| Compound | Space group | Case | Functional | Remark | Result | observed |
|---|---|---|---|---|---|---|
| ZrO2 | Fm-3m | on the lattice of CeO2 | PBEsol | without LO-TO splitting | highest optical phonon frequency at Γ 412 1/cm | unstrained ZrO2 (monoclinic, P21/c): highest zone-centre phonon 757 cm⁻¹ (highest Raman-active mode, Raman spectroscopy) |
| trigonal B<sub>2</sub>NP | P3m1, trigonal | external pressure of 3 GPa | r2SCAN+D3(BJ) | - | average volume per atom 9.5 Å^3/atom | - |
| Sc2BN3 | P63mc | - | PET-OMat-S (machine-learned potential) | - | lowest optical-branch frequency at the BZ center (negative for an imaginary mode) -294.1 1/cm | - |
| HfSnO4 | Pmma | - | r2SCAN+D3(BJ)-ATM | - | average volume per atom 20.2 Å^3/atom | - |